DFT results

* InSe on SnS: r2SCAN+rVV10 with HSE06 band edges conduction band offset E<sub>c</sub>(InSe) − E<sub>c</sub>(SnS) -1.064 eV
* Mo<sub>0.75</sub>W<sub>0.25</sub>Se<sub>2</sub>/WSe<sub>2</sub> heterobilayer: r2SCAN+rVV10 with HSE06 band edges conduction band offset E<sub>c</sub>(Mo<sub>0.75</sub>W<sub>0.25</sub>Se<sub>2</sub>) − E<sub>c</sub>(WSe<sub>2</sub>) -0.216 eV
* In2Se3-oct/TeO<sub>2</sub> heterobilayer: r2SCAN+rVV10 with HSE06 band edges conduction band offset E<sub>c</sub>(In<sub>2</sub>Se<sub>3</sub>-oct) − E<sub>c</sub>(TeO<sub>2</sub>) -2.430 eV
* MoSeTe/ZnPS<sub>3</sub> heterobilayer: r2SCAN+rVV10 with HSE06 band edges conduction band offset E<sub>c</sub>(MoSeTe) − E<sub>c</sub>(ZnPS<sub>3</sub>) -0.029 eV